{"compound": "Ca2Mg3Ag", "space_group": "P63/mmc", "system": "Pb substituting for Ag, 1 in 6", "method": "PBEsol", "D(E) averaged from about 0.4 eV below to about 0.4 eV above EF [states/eV per atom]": 0.600}
{"compound": "CuGe", "space_group": "P6₃/mmc", "system": "neutral Ge vacancy defect, calculated in a cell of 32 atoms", "method": "PBEsol", "D(E) averaged from about 0.4 eV below to about 0.4 eV above EF [states/eV per atom]": 0.331}